r2SCAN predicts that RbY3O5 (space group Pnma) has an E_f of -3.42 eV per atom. r2SCAN predicts that orthorhombic Ca₃Pt₂Zn (space group Pnma, no. 62) has a crystal density of 6.68 g/cm^3, an energy relative to competing phases of 32 meV/atom, a cohesive energy (E_coh) of 3.99 eV per atom and a DOS(EF) of 0.38 per eV per atom. r2SCAN predicts that orthorhombic AcNiSn (space group Pnma, no. 62) has a shear elastic modulus of 29 GPa and a tensile modulus of 76 GPa. rev-vdW-DF2 predicts that rhombohedral ScCl (scandium(I) chloride) (space group R-3m, no. 166) has an ionisation energy of a free-standing layer of 4.59 eV, a vacuum level difference across the freestanding monolayer of 0.00 eV, a theoretical band gap shift of the free-standing single layer relative to the bulk of 0.00 eV, a net sheet magnetisation of a free-standing layer of 14.5 μB per nm² and an energy of exfoliation of 15.4 meV/Å^2. r2SCAN predicts that monoclinic FePd₁₃ (space group C2/m, no. 12) has a mean atomic volume of 15.2 Å³ per atom. r2SCANh predicts that monoclinic As₃In₅Se₃ (space group Cm, no. 8) has a theoretical minimum direct band gap of 1.22 eV, a theoretical fundamental gap including spin–orbit effects of 1.15 eV, a crystal density of 5.37 g/cm^3 and an energy relative to competing phases of 5 meV/atom. r2SCAN gives triclinic Ge₁₅O₄₈RuSn₈ (space group P1, no. 1) a mean atomic volume of 13.4 Å³ per atom. r2SCAN+rVV10 predicts that a (100) slab of tetragonal GeO₄Sn (space group P-42₁m, no. 113) has a specific surface energy of 1.50 J/m². OFR2 gives triclinic C₂V₅ (space group P-1, no. 2) an E_f of -0.44 eV per atom. optB86b-vdW predicts that orthorhombic LuTe₃ (lutetium tritelluride) (space group Cmcm, no. 63) has an E_f of -0.83 eV per atom. HSE06 predicts that K2AgP (space group Cmcm) has a theoretical minimum direct band gap of 1.94 eV and a theoretical fundamental gap including spin–orbit effects of 1.83 eV. r2SCAN predicts that the (201) surface of Li2Ag5Cd (space group Pbam) has an electron work function of 4.06 eV. r2SCAN predicts that a H interstitial (Hᵢ) in tetragonal Al₈Cu₄Th (space group I4/mmm, no. 139) has a single-atom hydrogen binding energy in the host of -0.60 eV, a relaxation volume of one H interstitial of 1.8 Å^3 and a M_tot(host cell + one H atom) − M_tot(host cell) of 0.00 Bohr magnetons. r2SCANh predicts that monoclinic Nb₁₆O₃₂RaSr₇ (space group Cm, no. 8) has a mean atomic volume of 13.5 Å³ per atom. r2SCAN+rVV10 gives triclinic CrSb₃C₈N₈H₂₀F₂₄ (space group P1, no. 1) (remark: the magnetic order is undecided) a largest local moment of 0.84 Bohr magnetons, a saturation magnetic polarisation Js of 0.02 T and an E(lowest non-FM order) − E(FM) of 0.0 meV per magnetic atom. r2SCAN, harmonic predicts that tetragonal IrZr₂ (space group I4/mcm, no. 140) has a minimum optical phonon frequency at q = 0 (r2SCAN, imaginary given as negative) of 83 1/cm, a highest q = 0 phonon frequency from the analytic part of the r2SCAN dynamical matrix of 202 1/cm, a minimum r2SCAN phonon frequency at cell-doubling zone-boundary points (negative if imaginary) of -52 1/cm, a largest imaginary phonon frequency (r2SCAN, given as negative, 0 if none) of -52 1/cm and an upper limit of the r2SCAN phonon spectrum of 239 1/cm. r2SCAN gives NpRh3Zn2 (space group P-3m1) a largest local moment of 3.04 Bohr magnetons, a saturation magnetic polarisation Js of 0.40 T, a Fermi-level spin polarization magnitude of 54 % and an E(lowest non-FM order) − E(FM) of 37 meV per magnetic atom. r2SCAN gives monoclinic Al₇B₁₆Bi₈NiO₄₈ (space group C2, no. 5) a mean atomic volume of 13.5 Å³ per atom. the study of adsorption in HSE06+D4 (starting from r2SCAN+rVV10's structures) gives the (11-20) surface of Mg2ZnP2 (space group P3m1) a hydrogen adsorption energy E_ads at the HSE06-D4 level of 0.48 eV. r2SCAN predicts that monoclinic C₄Ca₃Co (space group C2/m, no. 12) has a mean atomic volume of 15.2 Å³ per atom. r2SCAN+rVV10 predicts that a (131) slab of monoclinic HfNa₂Te₃ (space group C2/m, no. 12) has a specific surface energy of 0.36 J/m². HSE06 gives ZrTiNbN4 (space group Amm2) a theoretical bandgap of 0.00 eV. r2SCAN+rVV10 gives monoclinic CaP₃ (calcium triphosphide) (space group C2/m, no. 12) an E_f of -0.77 eV per atom. r2SCAN gives trigonal Al₂C₂TiV₃ (space group P3m1, no. 156) a net magnetic moment μ of 0.00 Bohr magnetons per atom. r2SCAN gives Mn2FeAl3 (space group P4/mmm) (remark: the magnetic order is undecided) a net magnetic moment μ of 0.50 Bohr magnetons per atom. HSE06 predicts that SeOF2 (space group P21) has a theoretical bandgap of 5.93 eV. r2SCAN+U, scaled to measurement predicts that monoclinic KZnPO₄ (potassium zinc orthophosphate) (space group P2₁, no. 4) has a r²SCAN+U emission energy Eem of Mn²⁺ of 2.45 eV. r2SCAN gives a (103) slab of tetragonal Fe₂LuSi₂ (space group I4/mmm, no. 139) an electron work function of 4.07 eV. r2SCAN+rVV10 gives natisite-type lithium titanosilicate a net magnetic moment μ of 0.00 Bohr magnetons per atom. r2SCAN+U gives orthorhombic FMn₁₆O₃₁ (space group Fmm2, no. 42) an E_f of -1.86 eV per atom. r2SCAN+rVV10 predicts that a (001) slab of Ruddlesden-Popper dibarium stannate (space group I4/mmm, no. 139) has an ionization potential (IP) of 3.90 eV. r2SCAN predicts that a (20-21) slab of beta-tantalum heminitride has a specific surface energy of 2.95 J/m².